DFT results

We ran r²SCAN+rVV10 on ordered Sr₀.₅Ca₀.₅SnAs (space group No. 99) and found that its theoretical band gap with SOC is 0.00 eV.